DFT results

crystal; space group; method; remark; formation enthalpy [eV per atom]
Ti₂NiB₂; No. 65; PBEsol; -; -0.82
Ge3Si4C7; R3m; MACE-MPA-0 (machine-learned potential); -; 0.02
Ba₃SrC₈; No. 5; optB88-vdW; doubtful: it includes the strain energy of another functional's geometry; -0.18
SrTiN₂; No. 129; PBEsol+SOC; doubtful: it includes the strain energy of another functional's geometry; -1.52
Ba₂SrY; No. 47; r2SCAN; -; 0.22
BaAg₂HfSe₄; No. 23; r2SCAN; -; -1.19
Ti₂Cu₂C; No. 166; HSE06; doubtful: it includes the strain energy of another functional's geometry; -0.37
CdMgSSe; No. 160; mBEEF; doubtful: it includes the strain energy of another functional's geometry; -1.12